Compound  Case  Functional  Remark  ¹⁷O quadrupolar coupling constant C_Q [MHz]
low-density a-InGaZnO4 (ρ = 5.24 g/cm³)  O atom (bonded to 1 In, 2 Ga and 1 Zn at 1.89 to 2.42 Å), quenched structure 2, no defects  HSE06 on r²SCAN geometries  such values missed their lab check; a learned potential made the glass  -2.77